GGA-PBEsol run on PbMoF₆ in #149, -3% uniaxial strain along [0001] finished: magnetic moment = 0.2 Bohr magnetons per atom
WC run on Cu₄CoSn₂S₇ in #5 (remark: not the ground state) finished: magnetic moment = 0.2 Bohr magnetons per atom
r²SCAN run on Co4AgRu5 in P4/mmm, +2% uniaxial strain along [100] (remark: doubtful) finished: magnetic moment = 0.9 Bohr magnetons per atom
r²SCAN run on MnFe3 in P2/m finished: magnetic moment = 1.9 Bohr magnetons per atom
MS0 run on LaCuSb₂O₇Cl in #123 finished: magnetic moment = 0.0 Bohr magnetons per atom
HSE run on NdCuSn₃ in #107 (remark: not the ground state) finished: magnetic moment = 0.6 Bohr magnetons per atom
HSE run on VO₂ in #141 finished: magnetic moment = 0.3 Bohr magnetons per atom
GGA-PBEsol run on Fe₄PtNi in #65, -1.6% biaxial strain in the (001) plane finished: magnetic moment = 1.8 Bohr magnetons per atom
r²SCAN run on FeCo₂Pt₄Ni in #10, -0.5% biaxial strain in the (100) plane finished: magnetic moment = 1.2 Bohr magnetons per atom
r²SCAN run on RuPtCoAl₃ in #99, +1.5% biaxial strain in the (001) plane finished: magnetic moment = 0.1 Bohr magnetons per atom
r²SCAN run on Hf₅CrMn₆ in #71 (remark: doubtful) finished: magnetic moment = 1.2 Bohr magnetons per atom
r²SCAN run on NbNi₈ in #139 finished: magnetic moment = 0.2 Bohr magnetons per atom
HSE run on C5H10N2NiO8 in P-1, at 2 GPa finished: magnetic moment = 0.1 Bohr magnetons per atom
WC run on Mn₂CoMg in #216 (remark: not the ground state) finished: magnetic moment = 1.8 Bohr magnetons per atom
MS2 run on TlAgMnSnBr₆ in #146 finished: magnetic moment = 0.5 Bohr magnetons per atom
GGA-PBEsol run on MnPt₇ in #166 finished: magnetic moment = 0.0 Bohr magnetons per atom